Computed values

Task: estimate the r²SCAN result for the point defect P_{i} in bixbyite In2O3 (net charge +5 e) (remark: rough, as an atom is too loosely held to be harmonic).
Answer: on-site spring constant k_min of phosphorus in the most compliant direction 53.8 eV/Å², on-site force constant of P along the intermediate principal axis 60.8 eV/Å² and on-site force constant of P along the stiffest direction 64.2 eV/Å²

Q: What does HSE06 on r²SCAN geometries give for an O atom (bonded to 3 Ga and 1 Zn; 3.75 Å from the defect) at interstitial H (charge -1; as a hydroxyl; nearest metals Ga at 2.5 Å, Zn at 2.5 Å, Zn at 2.5 Å, Zn at 2.6 Å and Ga at 2.7 Å) in a-GaZnO (Ga:Zn = 2:1) (remark: such values missed their lab check; a learned potential made the glass; metals trap two of the electrons; includes a lasting rearrangement of the glass)?
A: The oxygen-17 quadrupolar coupling C_Q is -2.52 MHz.